First-principles data

HfZrSnN (P-6m2), neutral Zr-on-Hf antisite, 32-atom cell by rev-vdW-DF2 -> mean density of states in a window of roughly ±0.4 eV centred on E_F 0.441 states/eV per atom
Ag3SbTe4 (#31), Si atom occupying a Sb lattice site (Si_Sb), substitution level 1/4 by PBEsol -> mean density of states in a window of roughly ±0.4 eV centred on E_F 0.359 states/eV per atom
In3Ga3P4Sb2 (P1) by LDA -> mean density of states in a window of roughly ±0.4 eV centred on E_F 0.081 states/eV per atom
InMn7N2 (#123), neutral N vacancy (V_N), 40 atoms/cell by PBEsol (remark: doubtful) -> mean density of states in a window of roughly ±0.4 eV centred on E_F 0.909 states/eV per atom, spin polarization ratio near the Fermi energy -29.16 %, total spin magnetic moment of the cell 18.46 μB, largest local spin magnetic moment μ_spin 2.647 μB
Au11CuSr (#2), neutral Au vacancy (V_Au) (next to 8 Au and 2 Cu), 26 atoms/cell by r²SCAN -> mean density of states in a window of roughly ±0.4 eV centred on E_F 0.258 states/eV per atom
Al3Cu2Hf2NiSc (#38), neutral Cu vacancy (V_Cu), 36 atoms/cell by MS-B86bl -> mean density of states in a window of roughly ±0.4 eV centred on E_F 0.594 states/eV per atom
Nb4InC2O (P-6m2), neutral Nb vacancy (6-fold site), 32-atom cell by PBEsol (remark: doubtful: the average over energy may be far from the value at the Fermi level itself, and can even change the other way) -> mean density of states in a window of roughly ±0.4 eV centred on E_F 0.396 states/eV per atom
MoSi4Ti3 (#36) by r²SCAN -> mean density of states in a window of roughly ±0.4 eV centred on E_F 0.554 states/eV per atom
Sr2RuRhGe2 (P-4m2), neutral Sr vacancy, 24-atom cell by MS-PBEl -> mean density of states in a window of roughly ±0.4 eV centred on E_F 0.432 states/eV per atom
ordered Hf0.5Zr0.5NbSn (#107) by HSE06 -> mean density of states in a window of roughly ±0.4 eV centred on E_F 0.434 states/eV per atom
C8NbTa4V3 (#25), Ge atom occupying a C lattice site (Ge_C) (site 4 of 6), substitution level 1/16 by HSE06 -> mean density of states in a window of roughly ±0.4 eV centred on E_F 0.273 states/eV per atom
C3SiTaW (#8) by PBEsol -> mean density of states in a window of roughly ±0.4 eV centred on E_F 0.387 states/eV per atom, arithmetic mean of the Voigt and Reuss shear moduli 86.68 GPa, Hill Young's modulus E_H 231.3 GPa, Poisson's ratio (Hill) 0.334, speed of sound (longitudinal, polycrystalline) 5.991 km s⁻¹, speed of sound (shear waves, polycrystal) 2.990 km s⁻¹
Ag2Al2Ca (#129) by BEEF-vdW -> mean density of states in a window of roughly ±0.4 eV centred on E_F 0.500 states/eV per atom
WC-type molybdenum monocarbide, Ca atom occupying a Mo lattice site (Ca_Mo), substitution level 1/18 by PBEsol -> mean density of states in a window of roughly ±0.4 eV centred on E_F 0.377 states/eV per atom
Al3FeRu4 (#123), Co atom occupying a Fe lattice site (Co_Fe), substitution level 1/4 by PBEsol -> mean density of states in a window of roughly ±0.4 eV centred on E_F 0.711 states/eV per atom, spin polarization ratio near the Fermi energy 8.56 %, total spin magnetic moment of the cell 1.84 μB, largest local spin magnetic moment μ_spin 2.357 μB
CuNiS4 (#15) by TM -> mean density of states in a window of roughly ±0.4 eV centred on E_F 0.512 states/eV per atom
BaGaP2O8 (C2/m), S substituting for P, 1 in 8 by r²SCAN (remark: doubtful: the average over energy may be far from the value at the Fermi level itself, and can even change the other way) -> mean density of states in a window of roughly ±0.4 eV centred on E_F 0.589 states/eV per atom
ordered NbWS3.5Se0.5 (#156) by LDA -> mean density of states in a window of roughly ±0.4 eV centred on E_F 0.378 states/eV per atom
B6Co21Mn2 (#225), Ni atom occupying a Co lattice site (Ni_Co) (3-fold site), substitution level 1/21 by SOGGA11 -> mean density of states in a window of roughly ±0.4 eV centred on E_F 1.337 states/eV per atom, spin polarization ratio near the Fermi energy -20.08 %, total spin magnetic moment of the cell 25.13 μB, largest local spin magnetic moment μ_spin 2.754 μB
Ge7Ti4Zn (#119), Si atom occupying a Ge lattice site (Si_Ge) (site 3 of 5), doped with 3.57% silicon by LDA -> mean density of states in a window of roughly ±0.4 eV centred on E_F 0.402 states/eV per atom
AlCa2Ga4Zn3 (#115), neutral antisite Zn on the Ga sublattice (Zn_Ga) (site 2 of 3), 40 atoms/cell by v2-sregTM -> mean density of states in a window of roughly ±0.4 eV centred on E_F 0.291 states/eV per atom
Ag3Cu2Al5 (Cm) by r²SCAN -> mean density of states in a window of roughly ±0.4 eV centred on E_F 0.248 states/eV per atom
scandium monotelluride (ScTe) (#129) by SOGGA -> mean density of states in a window of roughly ±0.4 eV centred on E_F 0.697 states/eV per atom
Al2C2CrNb3 (#156), Zn atom occupying an Al lattice site (Zn_Al) (15-fold site), substitution level 1/8 by HISS -> mean density of states in a window of roughly ±0.4 eV centred on E_F 0.275 states/eV per atom